MoOF4-reacted amorphous MoO3 (4.1 OH/nm², molybdenum native-oxide model), i.e. after O-H* + MoOF4 → O-MoOF3* + HF, reaction MoOF3* + H2 → MoHF3(OH)*, 1.46 nm² cell by ωB97M-V//r²SCAN+rVV10 (remark: not checked against measurements; one patch of a glass that a learned potential made; the precursor's own reaction is doubtful) => ΔE_rxn (separated reactants → adsorbed products) 0.98 eV
amorphous HfO2 with 6.7×10¹⁴ OH/cm², reaction C3H4F3S* → C3H3F3 + S* + H* at a full inhibitor layer of CF3C2H4SH (bound by CF3C2H4SH + OH* → C3H4SF3* + H2O; 3.3 per nm²), 1.19 nm² cell by transition-state theory on rev-vdW-DF2//r²SCAN+rVV10 (remark: r2SCAN+rVV10 missed its lab check on layers' densities and losses; one patch of a glass that a learned potential made; the loss may only thin the layer; with estimated vibrations) => log10 of the net turnover frequency in s⁻¹ at 150 °C, neglecting competing reactions -8.3, log10 of the net turnover frequency in s⁻¹ at 250 °C, neglecting competing reactions -4.3, log10 of the net turnover frequency in s⁻¹ at 350 °C, neglecting competing reactions -1.6, log10 of the net turnover frequency in s⁻¹ at 450 °C, neglecting competing reactions 0.4
clean (111) facet of Cu, (1-ethyl-1,4-cyclohexadiene)(ethylbenzene)ruthenium adsorbed on a full inhibitor layer of acetic acid (bound by AcOH → C2H3O2* + ½ H2; 6.7 per nm²), 1.48 nm² cell by optB88-vdW//r²SCAN+rVV10 (remark: not checked against measurements) => molecular adsorption energy, E(surface + molecule) − E(surface) − E(molecule) -0.78 eV
bare W(110), reaction C9H13O3Si* + H2 → SiPh(OMe)3 + H* at a full inhibitor layer of trimethoxy(phenyl)silane (bound by SiPh(OMe)3 → SiC9H13O3* + ½ H2; 1.3 per nm²), 1.48 nm² cell by rev-vdW-DF2//r²SCAN+rVV10 (remark: r2SCAN+rVV10 missed its lab check on layers' densities and losses; some of the layer's molecules broke further as it was packed) => barrier height measured from the adsorbed state 0.50 eV, E_TS − E(separated reactants) 0.41 eV, ΔE_rxn (separated reactants → adsorbed products) -1.28 eV, reaction energy including product desorption, relative to the separated reactants 2.21 eV, by-product desorption energy 3.48 eV
bare Ru(0001), reaction Hf(MeCp)2Me2 → Hf(MeCp)Me2* + MeCp* (Hf(MeCp)2Me2 = dimethylbis(methylcyclopentadienyl)hafnium) at a full inhibitor layer of butanethiol (bound by BuSH → C4H9S* + ½ H2; 5.7 per nm²), 1.57 nm² cell, gas at 10 Pa by transition-state theory on optB88-vdW//r²SCAN+rVV10 (remark: not checked against measurements; a surface atom is drawn up, over an unknown barrier; from a constrained structure, not a true saddle; the top may be a constrained point on the way into the layer; with estimated vibrations) => log10(k/s⁻¹) from the adsorbed state at 250 °C -55.6
methylated amorphous SiO2 (a model of SiOCH), with 2.8 Si-CH3 and 1.4 OH per nm², reaction O-H* + NiCp2 → O-Ni(C5H5)* + CpH (NiCp2 = bis(cyclopentadienyl)nickel), 1.45 nm² cell, gas at 10 Pa by transition-state theory on rev-vdW-DF2//r²SCAN+rVV10 (remark: this method missed its lab check on sticking probabilities; its electronic state is in doubt; one patch of a glass that a learned potential made; the slab may have a lower form) => log10(k_rev/s⁻¹) at 250 °C 9.1
clean (110) facet of Mo, reaction MoCl5 → MoCl4* + Cl* at a full inhibitor layer of FC6H4NH2 (bound by FC6H4NH2 → C6H5NF* + ½ H2; 2.6 per nm²), less one molecule per cell,, 1.54 nm² cell by r²SCAN+rVV10 (remark: not checked against measurements; its electronic state is in doubt) => barrier height measured from the adsorbed state 0.13 eV
bare TiN(100), MoO2Cl2 adsorbed on a full inhibitor layer of p-toluidine (bound by toluidine → C7H8N* + ½ H2; 5.6 per nm²), less one molecule per cell,, 1.78 nm² cell, gas at 10 Pa by transition-state theory on r²SCAN+rVV10 (remark: not checked against measurements; it binds more strongly between the inhibitors; with estimated vibrations) => log10 of the equilibrium site occupancy (fraction of sites) by the intact molecule at 400 °C, neglecting reactions -9.0